First-principles data

With vdW-DF-C09, we obtain for cubic Ga4 N1 (Pm3̄m, no. 221) (at the lattice parameters of Fe₄N) a DOS near E_F (about ±0.2 eV) of 0.323 states/eV per atom.
Calculations on rhombohedral Ga1 N2 Sc1 (R3̄m, no. 166) with PET-MAD-S 1.6+D3(BJ) (machine-learned potential) (remark: without LO-TO splitting) yield a highest optical phonon frequency at Γ of 682 cm⁻¹.